PET-OMat-S (machine-learned potential) gives Ga7P4Sb3 (R3m, rhombohedral) (remark: without LO-TO splitting) a highest optical phonon frequency at Γ of 344 cm^-1.